| formula | space group | functional | result |
|---|---|---|---|
| orthorhombic Cu2MgSnTe4 | Pmn2_1 | r2SCAN+rVV10 shifted to the HSE06 gap | long-wavelength refractive index 3.11; optical dielectric constant 9.68; refractive index n (λ = 589 nm) 3.41; birefringence in the long-wavelength limit 0.213; double refraction for 589 nm light 0.224; photon energy hν at the 1 per micron onset of direct absorption 1.09 eV |
| rhombohedral ordered NaBa0.5Sr0.5Br3 | R3 | r2SCAN+rVV10 shifted to the HSE06 gap | long-wavelength refractive index 1.71; optical dielectric constant 2.94; refractive index n (λ = 589 nm) 1.74; birefringence in the long-wavelength limit 0.014; double refraction for 589 nm light 0.015; Vd 35 |
| orthorhombic TlCm3O6 | Cmc2_1 | r2SCAN shifted to the HSE06 gap | long-wavelength refractive index 2.23; optical dielectric constant 4.98; refractive index n (λ = 589 nm) 2.41; birefringence in the long-wavelength limit 0.159; double refraction for 589 nm light 0.274; photon energy hν at the 1 per micron onset of direct absorption 2.17 eV |
| monoclinic AgF4In | C2/c | r2SCAN shifted to the HSE06 gap | long-wavelength refractive index 1.59; optical dielectric constant 2.51; refractive index n (λ = 589 nm) 1.60; birefringence in the long-wavelength limit 0.020; double refraction for 589 nm light 0.018; Vd 39 |
| monoclinic CaF5Mo | C2/c | r2SCAN+U shifted to the HSE06 gap | long-wavelength refractive index 1.51; optical dielectric constant 2.28; refractive index n (λ = 589 nm) 1.52; birefringence in the long-wavelength limit 0.030; double refraction for 589 nm light 0.031; Vd 58 |
| orthorhombic AgCdCl5K2 | Cmc2_1 | r2SCAN+rVV10 shifted to the HSE06 gap | long-wavelength refractive index 1.76; optical dielectric constant 3.08; refractive index n (λ = 589 nm) 1.79; birefringence in the long-wavelength limit 0.019; double refraction for 589 nm light 0.023; Vd 36 |
| Ac2H4Se | R-3m | r2SCAN shifted to the HSE06 gap | long-wavelength refractive index 2.35; optical dielectric constant 5.52; refractive index n (λ = 589 nm) 2.46; birefringence in the long-wavelength limit 0.022; double refraction for 589 nm light 0.023; Vd 16 |
| monoclinic C7H3BrFNO3 | P2_1 | r2SCAN+rVV10 shifted to the HSE06 gap | long-wavelength refractive index 1.84; optical dielectric constant 3.39; refractive index n (λ = 589 nm) 1.92; birefringence in the long-wavelength limit 0.374; double refraction for 589 nm light 0.440; Vd 14 |